First-principles data

## alpha-Al2O3, Re substitutional on Al, charge +2, spin 1, about C1 symmetry, nucleus: Re with 6 O at 1.88 to 2.00 Å, part of the defect and with the most spin
PBEsol on HSE06 geometries results
remark: transition-metal guests' couplings missed their lab check; the orbital term is left out, and may be large
anisotropic ¹⁸⁷Re hyperfine constant b (A∥ = a + 2b): 103 MHz